Simulation summary

crystal	space group	functional	volume [Å³/atom]
Ag1 Cl6 Cu1 Mn1	P-31c, No. 163	r2SCAN+U	21.7
Br11 Pa1	P-1, No. 2	r2SCAN+rVV10	35.5